DFT results

We ran DFT-HSE06 on Mg2Cd2HgTe5 (space group R3m) (remark: without LO-TO splitting) and found that its highest zone-center phonon is 273 cm⁻¹.
When hcp aluminium (space group P63/mmc, hexagonal) (+2.4% shear deformation between [1-100] and [0001]) is calculated with EAM (force field) (remark: without LO-TO splitting), the highest zone-center phonon is 290 cm⁻¹.
When tetragonal ordered AlP0.5As0.25Sb0.25 (space group I-42m, tetragonal) is calculated with DFT-PBEsol, the volume is 23.0 Å³ per atom.
When monoclinic BaSrScSbO6 (space group Cm, monoclinic) is calculated with DFT (LDA), the theoretical band gap is 3.71 eV.
When MgTiZnPt (space group F-43m) is calculated with DFT (LDA) (remark: doubtful: it includes the strain energy of another functional's geometry), the formation energy is -0.60 eV per atom.
We ran DFT-PBEsol on monoclinic CsRbHOI (space group Cm, monoclinic) and found that its density is 3.834 g/cm³, its mean distance to the nearest neighbour is 2.121 Å, its lattice constant a is 15.03 Å, its lattice constant b is 4.545 Å, its lattice constant c is 4.618 Å and its β of the conventional cell is 95.98 °.
When CuAgGa2Br8 (space group C2) is calculated with DFT-r2SCAN, the lattice constant a is 8.429 Å, the lattice constant b is 10.67 Å, the lattice constant c is 8.497 Å, the density is 4.130 g/cm³, the mean distance to the nearest neighbour is 2.387 Å and the β of the conventional cell is 90.05 °.
When rhombohedral ordered ZnSn0.5Si0.5O3 (space group R3, rhombohedral) (under biaxial strain of +3.6% in the (11-20) plane, other dimensions fixed) is calculated with DFT-PBEsol (remark: without LO-TO splitting), the highest zone-center phonon is 666 cm⁻¹.
When tetragonal ZrNi6Al (space group P4/mmm, tetragonal) is calculated with MACE-MPA-0 (machine-learned potential) (remark: without LO-TO splitting), the highest zone-center phonon is 288 cm⁻¹.
We ran RS-DDH on orthorhombic barium titanium oxide (BaTiO3) (space group Amm2, orthorhombic) (+1.5% shear deformation between [010] and [001]) and found that its theoretical smallest direct gap is 4.408 eV. Experiment gives unstrained BaTiO3 (tetragonal, P4mm) a smallest direct gap of 3.05 eV (single crystal, 298 K, from k^2 extrapolation, optical absorption edge).
When monoclinic ordered Cd0.5Hg0.5S0.75Te0.25 (space group Pm, monoclinic) is calculated with DFT-r2SCAN, the volume is 27.9 Å³ per atom.
When hexagonal RbLuTe2 (space group P63/mmc, hexagonal) is calculated with DFT-HSE06, the theoretical band gap is 2.13 eV.
When monoclinic Rb4HCl2Br (space group P2/m, monoclinic) (under uniaxial strain of +1% in the [100] direction, other dimensions fixed) is calculated with G0W0+BSE, the binding energy of the lowest direct exciton is 1.411 eV, the energy of the lowest bright exciton is 5.109 eV and the refractive index at 589 nm with excitons is 1.622.
We ran BLYP on trigonal Cs3FBr2 (space group P-3m1, trigonal) and found that its formation energy is -2.14 eV per atom.
We ran DFT-PBEsol on tetragonal ordered Mg0.5Cd0.5O (space group I-42d, tetragonal) and found that its lowest optical phonon at the zone centre (negative if imaginary) is 96.31 cm⁻¹.
When Cd4ZnSeTe4 (space group I-4m2) is calculated with DFT-r2SCAN (remark: without LO-TO splitting), the highest zone-center phonon is 182 cm⁻¹.
When BaCd5 (space group P6/mmm) is calculated with DFT-r2SCAN, the Drude plasma energy (mean over directions) is 5.044 eV, the Drude plasma energy (in the basal plane) is 4.700 eV, the Drude plasma energy (along c) is 5.670 eV, the resistivity times mean free path, ρλ (mean over directions) is 16.28 10⁻¹⁶ Ω m², the resistivity times mean free path, ρλ (in the basal plane) is 17.99 10⁻¹⁶ Ω m² and the resistivity times mean free path, ρλ (along c) is 13.69 10⁻¹⁶ Ω m².
We ran DFT-PBEsol on tetragonal CaSnS2 (space group P4/mmm, tetragonal) and found that its bulk modulus is 62 GPa.
We ran PBEsol+DMFT on cubic PdCu2 (space group Fd-3m, cubic) and found that its theoretical band gap is 0.00 eV.
When Ta5W (space group C2/m) is calculated with DFT-HSE06 (remark: without LO-TO splitting), the highest zone-center phonon is 169 cm⁻¹.
When monoclinic Au3BiSe4 (space group C2/m, monoclinic) (lattice parameters set to Ag3BiSe4 values) is calculated with HISS, the density of states within about 0.2 eV of the Fermi level is 0.110 states/eV per atom.
We ran MACE-MPA-0 (machine-learned potential) on cubic MnRhCoSi (space group F-43m, cubic) and found that its shear modulus (Hill average) is 69.15 GPa, its Young's modulus (Hill average) is 186.6 GPa, its elastic constant C11 is 256.9 GPa, its elastic constant C12 is 181.2 GPa, its elastic constant C44 is 103.5 GPa and its Poisson's ratio (Hill average) is 0.349.
When tetragonal Mg4Rh4PbSi3 (space group I4mm, tetragonal) is calculated with r2SCAN+SOC, the volume is 17.3 Å³ per atom.
We ran SevenNet-0 (machine-learned potential) on Ca2MgRh2 (space group Immm) (remark: doubtful: it relaxed to a cell whose proportions differ from the given one's by over 8%) and found that its lowest optical phonon at the zone centre (negative if imaginary) is 116.2 cm⁻¹.
When tetragonal ZrPd (space group P4/nmm, tetragonal) (lattice parameters set to TaPd values) is calculated with DFT-r2SCAN, the lowest optical phonon at the zone centre (negative if imaginary) is 140.3 cm⁻¹.
When rhombohedral HfVSnS6 (space group R3, rhombohedral) is calculated with r2SCAN+D3(BJ), the formation energy is -1.08 eV per atom.
When Ta4SiC2Sb (space group P-6m2) is calculated with DFT-r2SCAN, the volume is 14.7 Å³ per atom.
We ran DFT (LDA) on tetragonal TiZn2Si (space group P4/mmm, tetragonal) ((001) plane strained biaxially by +2%) (remark: without LO-TO splitting) and found that its highest zone-center phonon is 320 cm⁻¹.
We ran r2SCAN0 on CaGeTe2 (space group R-3m) and found that its theoretical band gap is 2.86 eV.
When tetragonal K2HgSnSe4 (space group I-42m, tetragonal) is calculated with DFT-HSE06, the theoretical smallest direct gap is 2.447 eV.
When VWSe2Te2 (space group P3m1) (on the lattice of TaWSe2Te2) is calculated with rVV10 (remark: without LO-TO splitting), the highest zone-center phonon is 300 cm⁻¹.
When cubic niobium iron antimonide (NbFeSb) (space group F-43m, cubic) is calculated with DFT-PBEsol (remark: without LO-TO splitting), the highest zone-center phonon is 271 cm⁻¹.